DFT results

Calculations on the (210) face of LiRuRhSn intermetallic (#216) with r²SCAN+rVV10 yield a work function of 4.2 eV.